* BFCl2 in No. 63: HSE06+D3 lattice parameter b 5.561 Å, c-axis lattice parameter 11.23 Å, density ρ 1.704 g/cm3, average nearest-neighbor distance 1.525 Å, minimum first-shell distance around B 1.319 Å, maximum first-shell bond length around boron 1.319 Å
* ScSi2 in No. 63: r2SCAN (remark: doubtful: two programs disagree under PBEsol) lattice parameter b 14.71 Å
* TeSe2 in No. 5: r2SCAN+D3(BJ) lattice parameter b 4.253 Å, c-axis lattice parameter 5.330 Å, density ρ 5.476 g/cm3, average nearest-neighbor distance 2.484 Å, β (conventional cell) 91.19 deg, minimum first-shell distance around Te 2.604 Å
* Eu2AgMg in No. 38: PBEsol (remark: doubtful) lattice parameter b 3.918 Å
* Ba2Zn2SiPb in Amm2: r2SCAN lattice parameter b 4.569 Å, c-axis lattice parameter 7.920 Å, density ρ 5.902 g/cm3, average nearest-neighbor distance 2.939 Å, average distance between Si and its 3 nearest neighbours 2.639 Å
* RuNO2F6 in No. 65, 6 GPa: r2SCAN+D3(BJ) (remark: doubtful) lattice parameter b 6.197 Å, minimum first-shell distance around N 1.113 Å, maximum first-shell bond length around nitrogen 1.113 Å, change in cell volume -15.00 %
* CuAgO2 in No. 53: PBEsol (remark: doubtful) lattice parameter b 4.710 Å, c-axis lattice parameter 4.036 Å
* ZnV2O6 in C2, +1.5% biaxial strain in the (100) plane: PBEsol lattice parameter b 3.660 Å, c-axis lattice parameter 6.838 Å, density ρ 3.520 g/cm3, average nearest-neighbor distance 1.738 Å, minimum first-shell distance around O 1.652 Å, maximum first-shell bond length around oxygen 1.972 Å